Calculated properties

Within SCAN+rVV10, Mg2Cd3Se2S3 (space group Cm) (remark: doubtful: it includes the strain energy of another functional's geometry) is found to have a ΔE<sub>mix</sub> vs. Cm Mg<sub>2</sub>Cd<sub>3</sub>Se<sub>5</sub> and Cm Mg<sub>2</sub>Cd<sub>3</sub>S<sub>5</sub> of 3.116 meV atom⁻¹.